Calculated properties

formula, space group, method, net magnetic moment [μB/atom]
CsSrSb, P4/nmm, r²SCAN, 0.00